formula	system	method	result
(B, Lu)-codoped AlN in the rocksalt structure (16.7% and 16.7% of cation sites, respectively)	fully relaxed, single Al32B8Lu8N48 SQS	r2SCAN+rVV10	mean atomic charge of Al from Bader analysis 2.51 e; mean atomic charge of Lu from Bader analysis 1.97 e; mean atomic charge of B from Bader analysis 2.24 e; mean atomic charge of N from Bader analysis -2.38 e
layered hexagonal (held flat) AlN with Li on 12.5% of the cation sites and Ta on 12.5% of the cation sites	stress-free, one quasi-random Al36Li6Ta6N48 cell	r2SCAN+rVV10	mean atomic charge of Al from Bader analysis 2.52 e; mean atomic charge of Ta from Bader analysis 2.55 e; mean atomic charge of Li from Bader analysis 0.88 e; mean atomic charge of N from Bader analysis -2.32 e
Al-doped antipolar orthorhombic Pbca Hf0.5Zr0.5O2 with 12.5% Al on the cation sites and 3.12% charge-compensating O vacancies on the O sites	Hf14Zr14Al4O62 SQS supercell, one configuration, matched to the polar phase's (001) plane at +2% biaxial strain, own lowest-energy orientation	r2SCAN+rVV10	mean atomic charge of Al from Bader analysis 2.59 e; mean atomic charge of Hf from Bader analysis 2.72 e; mean atomic charge of Zr from Bader analysis 2.68 e; mean atomic charge of O from Bader analysis -1.39 e
(Al, H)-codoped Pbcn HfO2 with 3.12% of the cations replaced by Al and 1.56% of the anions by H	fully relaxed, single Hf31AlO63H SQS	r2SCAN+rVV10	mean atomic charge of Al from Bader analysis 2.58 e; mean atomic charge of Hf from Bader analysis 2.74 e; mean atomic charge of O from Bader analysis -1.38 e; mean atomic charge of H from Bader analysis -0.66 e
zinc blende Al0.75Sc0.25N co-doped with 4.17% Mg and 4.17% Zr on the cation sites	fully relaxed, single Al32Sc12Zr2Mg2N48 SQS	r2SCAN+rVV10	mean atomic charge of Al from Bader analysis 2.48 e; mean atomic charge of Sc from Bader analysis 1.86 e; mean atomic charge of Mg from Bader analysis 1.69 e; mean atomic charge of Zr from Bader analysis 2.27 e; mean atomic charge of N from Bader analysis -2.29 e
polar orthorhombic (Pca21) ZrO2 with Al on 3.12% of the cation sites and H on 1.56% of the anion sites	stress-free, one quasi-random Zr31AlO63H cell	r2SCAN+rVV10	mean atomic charge of Al from Bader analysis 2.60 e; mean atomic charge of Zr from Bader analysis 2.69 e; mean atomic charge of O from Bader analysis -1.35 e; mean atomic charge of H from Bader analysis -0.60 e
antipolar orthorhombic (Pbca) Hf0.5Zr0.5O2 with Al on 3.12% of the cation sites, Sc on 3.12% of the cation sites and compensating vacancies on 1.56% of the O sites	stress-free, one quasi-random Hf15Zr15AlScO63 cell	r2SCAN+rVV10	mean atomic charge of Al from Bader analysis 2.59 e; mean atomic charge of Hf from Bader analysis 2.73 e; mean atomic charge of Zr from Bader analysis 2.68 e; mean atomic charge of Sc from Bader analysis 2.14 e; mean atomic charge of O from Bader analysis -1.36 e
rock salt AlN with Ca on 25% of the cation sites and Ge on 25% of the cation sites	stress-free, one quasi-random Al24Ca12Ge12N48 cell	r2SCAN+rVV10	mean atomic charge of Al from Bader analysis 2.50 e; mean atomic charge of Ge from Bader analysis 1.99 e; mean atomic charge of Ca from Bader analysis 1.44 e; mean atomic charge of N from Bader analysis -2.11 e
(Li, Si)-codoped AlN in the rocksalt structure (4.17% and 8.33% of cation sites, respectively)	fully relaxed, single Al42Si4Li2N48 SQS	r2SCAN+rVV10	mean atomic charge of Al from Bader analysis 2.54 e; mean atomic charge of Li from Bader analysis 0.88 e; mean atomic charge of Si from Bader analysis 3.16 e; mean atomic charge of N from Bader analysis -2.52 e